Computed values

| Crystal | Symmetry | System | Method | Remark | Result |
|---|---|---|---|---|---|
| intermetallic PtAu<sub>8</sub>Ag<sub>6</sub> | No. 148 | - | DFT (PBEsol) | - | density of states within about 0.4 eV of the Fermi level 0.280 states/eV per atom; elastic constant C11 179.6 GPa; elastic constant C12 132.1 GPa; elastic constant C13 123.2 GPa; elastic constant C33 211.4 GPa; elastic constant C44 21.43 GPa |
| Zr<sub>6</sub>GeSb<sub>2</sub> | No. 157 | neutral Zr<sub>Sb</sub> defect, 27-atom cell | DFT (PBEsol) | - | density of states within about 0.4 eV of the Fermi level 0.739 states/eV per atom |
| strontium silver tin germanide (Sr<sub>2</sub>Ag<sub>4</sub>SnGe<sub>3</sub>) | No. 21 | Pb<sub>Ag</sub> defect (site 1 of 3), 1 in 12 | HSEsol | - | density of states within about 0.4 eV of the Fermi level 0.300 states/eV per atom |
| Mg13Co | C2/m | neutral Mg vacancy (site 2 of 5), 28-atom cell | HSE06 hybrid DFT | - | density of states within about 0.4 eV of the Fermi level 0.336 states/eV per atom |
| intermetallic Ta<sub>2</sub>W<sub>2</sub>MoRu<sub>5</sub> | No. 10 | Ni<sub>Ru</sub> defect (next to 2 Mo, 5 Ru, 2 Ta and 4 W), 1 in 15 | vdW-DF2 | - | density of states within about 0.4 eV of the Fermi level 0.699 states/eV per atom |
| V5Si3 | P63/mcm | Cr substituting for V (8-fold site), 1 in 20 | SG4 | - | density of states within about 0.4 eV of the Fermi level 0.950 states/eV per atom |
| 4H-Ag | No. 194 | Sb<sub>Ag</sub> defect (site 1 of 2), 1 in 36 | DFT-LDA | - | density of states within about 0.4 eV of the Fermi level 0.288 states/eV per atom |
| yttrium tungsten oxide (YW<sub>4</sub>O<sub>12</sub>) | No. 139 | neutral W<sub>i</sub> defect, 34-atom cell | r2SCAN meta-GGA | - | density of states within about 0.4 eV of the Fermi level 0.348 states/eV per atom |
| Ga3AlN2As2 | P3m1 | Te substituting for As (next to 4 Ga), 12.5% Te | DFT-LDA | - | density of states within about 0.4 eV of the Fermi level 0.145 states/eV per atom |
| silver copper iron oxide (AgCuFe<sub>2</sub>O<sub>4</sub>) | No. 187 | - | DFT (PBEsol) | doubtful: it relaxed to a cell whose proportions differ from the given one's by over 8% | density of states within about 0.4 eV of the Fermi level 0.645 states/eV per atom; spin polarisation near the Fermi level -83.32 %; largest spin moment on one atom 0.980 μB |
| CaCo2Si2N | I4/mmm | P substituting for N, 1 in 5 | DFT-LDA | - | density of states within about 0.4 eV of the Fermi level 0.429 states/eV per atom |
| intermetallic Mg<sub>4</sub>Pd<sub>5</sub>Bi<sub>4</sub> | No. 160 | - | OFR2 | - | density of states within about 0.4 eV of the Fermi level 0.359 states/eV per atom |
| intermetallic Ti<sub>2</sub>CrAg | No. 123 | Fe<sub>Cr</sub> defect, 25% Fe | DFT-LDA | - | density of states within about 0.4 eV of the Fermi level 0.949 states/eV per atom |
| AgZnIn | P3m1 | neutral In-on-Zn antisite, 27-atom cell | GAM | - | density of states within about 0.4 eV of the Fermi level 0.347 states/eV per atom |
| In3GaSb4 | C2 | - | OFR2 | - | density of states within about 0.4 eV of the Fermi level 0.426 states/eV per atom |
| magnesium yttrium nitride (MgY<sub>2</sub>N) | No. 194 | neutral Y<sub>Mg</sub> defect, 32-atom cell | HSEsol | - | density of states within about 0.4 eV of the Fermi level 0.726 states/eV per atom |
| Hf<sub>2</sub>GeSb | No. 194 | Sn<sub>Ge</sub> defect, 1 in 8 | r2SCAN+SOC | - | density of states within about 0.4 eV of the Fermi level 0.439 states/eV per atom |
| AuCu3 | P63/mmc | neutral Cu-on-Au antisite, 24-atom cell | DFT (PBEsol) | doubtful | density of states within about 0.4 eV of the Fermi level 0.333 states/eV per atom |
| Ba2Ru7O18 | P-1 | Al substituting for O (site 3 of 9), 1 in 18 | r2SCAN+rVV10 | - | density of states within about 0.4 eV of the Fermi level 0.518 states/eV per atom |
| intermetallic ScZnGaAl | No. 47 | neutral v<sub>Sc</sub> defect, 32-atom cell | BEEF-vdW | - | density of states within about 0.4 eV of the Fermi level 0.393 states/eV per atom |
| intermetallic RuSn<sub>2</sub> | No. 140 | Rh<sub>Ru</sub> defect, 1 in 8 | r2SCAN meta-GGA | - | density of states within about 0.4 eV of the Fermi level 0.566 states/eV per atom |
| intermetallic Ba<sub>2</sub>AgCu | No. 26 | Sr<sub>Ba</sub> defect (next to 4 Ag and 3 Cu), 1 in 16 | r2SCAN meta-GGA | - | density of states within about 0.4 eV of the Fermi level 0.667 states/eV per atom |
| SrMg2In9 | P4/mmm | neutral Sr-on-Mg antisite, 24-atom cell | r2SCAN+D3(BJ)-ATM+SOC | - | density of states within about 0.4 eV of the Fermi level 0.411 states/eV per atom |
| intermetallic Ni<sub>6</sub>AuIn<sub>3</sub>Sn<sub>2</sub> | No. 25 | - | r2SCAN meta-GGA | - | density of states within about 0.4 eV of the Fermi level 0.598 states/eV per atom |
| intermetallic Hf<sub>6</sub>Ir<sub>5</sub>Rh | No. 2 | neutral Hf<sub>i</sub> defect, 24-atom cell | DFT (PBEsol) | - | density of states within about 0.4 eV of the Fermi level 0.517 states/eV per atom |
| B20 NiSi | - | - | OFR2 | - | density of states within about 0.4 eV of the Fermi level 0.347 states/eV per atom |
| ordered Zr<sub>0.625</sub>Ti<sub>0.375</sub>N | No. 35 | - | HSE06 hybrid DFT | - | density of states within about 0.4 eV of the Fermi level 0.315 states/eV per atom |
| hafnium titanium carbide (Hf<sub>2</sub>Ti<sub>6</sub>C<sub>5</sub>) | No. 8 | Mo<sub>Hf</sub> defect (4-fold site), 1 in 4 | r2SCAN meta-GGA | - | density of states within about 0.4 eV of the Fermi level 0.442 states/eV per atom |
| palladium silver thallium chloride (PdAgTl<sub>2</sub>Cl<sub>6</sub>) | No. 225 | Zn<sub>Tl</sub> defect, 1 in 8 | r2SCAN meta-GGA | doubtful | density of states within about 0.4 eV of the Fermi level 0.320 states/eV per atom |
| intermetallic Hf<sub>2</sub>TaMoNb<sub>2</sub> | No. 74 | - | DFT-LDA | - | density of states within about 0.4 eV of the Fermi level 1.318 states/eV per atom |
| Ag12InSn3 | P4/mmm | neutral Ag vacancy (site 4 of 5), 32-atom cell | r2SCAN meta-GGA | - | density of states within about 0.4 eV of the Fermi level 0.322 states/eV per atom |
| hafnium zirconium titanium nitride (HfZr<sub>2</sub>TiN<sub>4</sub>) | No. 119 | neutral Zr<sub>Ti</sub> defect, 32-atom cell | DFT (PBEsol) | - | density of states within about 0.4 eV of the Fermi level 0.362 states/eV per atom |